Simulation summary

According to PET-OMAD-S (machine-learned potential), Ir3Zn in I4/mmm (remark: without LO-TO splitting) has a highest optical phonon frequency at Γ of 210 1/cm.
According to PBEsol, PdSSn in P2_13 (remark: without LO-TO splitting) has a highest optical phonon frequency at Γ of 290 1/cm.
According to PET-MAD-S 1.6 (machine-learned potential), ZrTiPdIn in P4mm (remark: without LO-TO splitting) has a highest optical phonon frequency at Γ of 206 1/cm.
According to PBEsol, AsBaGePd2 in I4/mmm (remark: without LO-TO splitting) has a highest optical phonon frequency at Γ of 204 1/cm.
According to PBEsol, AuCsSe2Te in C2/c (remark: without LO-TO splitting) has a highest optical phonon frequency at Γ of 228 1/cm.
At the PET-MAD-S 1.6 (machine-learned potential) level, Ga2HfPd in Pnma (remark: without LO-TO splitting) shows a highest optical phonon frequency at Γ of 244 1/cm.
According to SevenNet-0 (machine-learned potential), Au9Mg2 in C2/m (remark: without LO-TO splitting) has a highest optical phonon frequency at Γ of 205 1/cm.
According to PET-MAD-S 1.6 (machine-learned potential), Cs2H6Si in P-3m1 (remark: doubtful: it relaxed to a cell whose proportions differ from the given one's by over 8%; without LO-TO splitting) has a highest optical phonon frequency at Γ of 1871 1/cm.
At the PET-OMAD-S (machine-learned potential) level, Ge2TaTi2 in P4/mbm (remark: without LO-TO splitting) shows a highest optical phonon frequency at Γ of 318 1/cm.
At the PBEsol level, Rh2ScZr in Fm-3m (remark: without LO-TO splitting) shows a highest optical phonon frequency at Γ of 245 1/cm.
At the PBEsol level, Ba2HgAsSb in P21/m (remark: without LO-TO splitting) shows a highest optical phonon frequency at Γ of 202 1/cm.
At the PBEsol level, Ge2Mg2Rh3 in R-3m (remark: without LO-TO splitting) shows a highest optical phonon frequency at Γ of 305 1/cm.
According to LDA, BaCu4P2 in C2/m (remark: without LO-TO splitting) has a highest optical phonon frequency at Γ of 354 1/cm.
According to PBEsol, AuCoIn3 in P3m1 (remark: without LO-TO splitting) has a highest optical phonon frequency at Γ of 188 1/cm.
At the PBEsol level, KMnCl3 in P4/mbm (remark: not the ground state; without LO-TO splitting) shows a highest optical phonon frequency at Γ of 267 1/cm.
At the PBEsol level, In3GaNAs3 in Cm (remark: without LO-TO splitting) shows a highest optical phonon frequency at Γ of 507 1/cm.
At the PET-OMat-S (machine-learned potential) level, NSb2Sr4 in I4/mmm (remark: without LO-TO splitting) shows a highest optical phonon frequency at Γ of 319 1/cm.
At the MACE-MPA-0 (machine-learned potential) level, HfAgZn in P-62m (remark: without LO-TO splitting) shows a highest optical phonon frequency at Γ of 177 1/cm.
At the PBEsol level, Fe3Co2Ni in P3m1 (remark: not the ground state; without LO-TO splitting) shows a highest optical phonon frequency at Γ of 287 1/cm.
At the PBEsol level, CaGe2PtSi in I4mm (remark: without LO-TO splitting) shows a highest optical phonon frequency at Γ of 380 1/cm.
At the PET-OMAD-S (machine-learned potential) level, AlAu2LaZn in I-4m2 (remark: without LO-TO splitting) shows a highest optical phonon frequency at Γ of 240 1/cm.
At the PBEsol level, H3Na2Rb in Immm (remark: without LO-TO splitting) shows a highest optical phonon frequency at Γ of 907 1/cm.
According to PBEsol, MgSe3TeZn3 in P3m1 (remark: without LO-TO splitting) has a highest optical phonon frequency at Γ of 302 1/cm.
At the PBEsol level, Al4Ge2La3 in C2/m (remark: without LO-TO splitting) shows a highest optical phonon frequency at Γ of 422 1/cm.